PW6B95-D3(BJ)//ωB97X-D3(BJ) gives the reactant complex (RC) of WCl$_5$(g) + cyclo[CH$_2$SiH$_2$CH$_2$SiH$_2$](g) → W(CH$_2$SiH$_2$CH$_2$SiH$_2$Cl)Cl$_4$(g) (doublet; second reactant: a molecular model of a carbosilane ring of two Si; surface modeled: a low-k organosilicate) (remark: not checked against measurements; strong spin-orbit coupling is left out) a relative enthalpy at 298 K (vs. separated reactants) of -41.4 kJ mol⁻¹. PW6B95-D3(BJ)//ωB97X-D3(BJ) gives the reactant complex of the gas-phase ligand exchange MoOCl3 + Al(CH3)3 → MoO(CH3)Cl2 + Al(CH3)2Cl (doublet) (remark: not checked against measurements) a relative enthalpy at 298 K (vs. separated reactants) of -101.6 kJ mol⁻¹. PW6B95-D3(BJ)//ωB97X-D3(BJ) gives the pre-reactive complex for the protonolysis reaction PtCl2(CO)2 + CH3OH → Pt(CH3O)Cl(CO)2 + HCl in the gas phase (singlet state) (remark: not checked against measurements) a relative enthalpy at 298 K (vs. separated reactants) of -22.8 kJ mol⁻¹. r2SCAN-D4//ωB97X-D3(BJ) predicts that the product complex of the gas-phase ligand exchange Ir(acac)(cod) + Si2H6 → IrH(cod) + CH3C(O)CHC(CH3)OSiH2SiH3 (singlet; acac: acetylacetonate, cod: 1,5-cyclooctadiene) (remark: not checked against measurements) has a relative enthalpy at 298 K (vs. separated reactants) of -85.8 kJ mol⁻¹. ωB97M-V//ωB97X-D3(BJ) predicts that the reactant complex of the gas-phase oxidative addition Ir(acac)(CO) + CH3CH2I → Ir(C2H5)(acac)I(CO) (singlet; acac: acetylacetonate) (remark: not checked against measurements) has a relative enthalpy at 298 K (vs. separated reactants) of -145.8 kJ mol⁻¹. PBE0-D3(BJ)//ωB97X-D3(BJ) predicts that the exit-channel complex of the gas-phase VOCl$_3$ + H → VOCl$_2$ + HCl abstraction (2S+1 = 2) (remark: not checked against measurements) has a relative enthalpy at 298 K (vs. separated reactants) of -171.8 kJ mol⁻¹. PBE0-D3(BJ)//ωB97X-D3(BJ) predicts that an intermediate of the gas-phase ligand exchange Mo(CH2CHCH2)Cp(CO)2 + Al(CH3)3 → Mo(CH2CHCH2)(CH3)(CO)2 + Al(CH3)2Cp (2S+1 = 1, both reactant-side and product-side bonds present) (remark: not checked against measurements) has a relative enthalpy at 298 K (vs. separated reactants) of 79.0 kJ mol⁻¹. PBE0-D3(BJ)//ωB97X-D3(BJ) predicts that the product complex of the gas-phase ligand exchange WCl6 + Al(CH3)3 → W(CH3)Cl5 + Al(CH3)2Cl (singlet) (remark: not checked against measurements) has a relative enthalpy at 298 K (vs. separated reactants) of -106.6 kJ mol⁻¹. ωB97M-V//ωB97X-D3(BJ) predicts that the pre-reactive complex for the protonolysis reaction TaF$_5$ + N$_2$H$_4$ → Ta(NH$_2$NH)F$_4$ + HF in the gas phase (singlet state) (remark: not checked against measurements) has a relative enthalpy at 298 K (vs. separated reactants) of -137.8 kJ mol⁻¹. PBE0-D3(BJ)//ωB97X-D3(BJ) predicts that the reactant complex for gas-phase oxidative addition of SiH$_2$Cl$_2$ to Ru(CO)$_4$ to give Ru(SiH$_2$Cl)Cl(CO)$_4$ (singlet state) (remark: not checked against measurements) has a relative enthalpy at 298 K (vs. separated reactants) of -30.3 kJ mol⁻¹. PBE0-D3(BJ)//ωB97X-D3(BJ) predicts that the reactant complex (RC) for the ligand-exchange reaction MoOF4 + AlCl3 → MoOClF3 + AlCl2F in the gas phase (singlet state) (remark: not checked against measurements) has a relative enthalpy at 298 K (vs. separated reactants) of -52.8 kJ mol⁻¹. PBE0-D3(BJ)//ωB97X-D3(BJ) gives the reactant complex of the gas-phase reaction Hf(CH3)2Cp2 + Si(OH)(OSiH3)3 → Hf(OSi(OSiH3)3)(CH3)Cp2 + CH4 (singlet; second reactant: a molecular model of a lone silanol; surface modeled: silica) (remark: not checked against measurements) a relative enthalpy at 298 K (vs. separated reactants) of -32.4 kJ mol⁻¹.